Calculated properties

PET-OMAD-S (machine-learned potential) predicts that orthorhombic TlPbI₂Br (Pmmm) has an average volume per atom of 40.4 Å3/atom.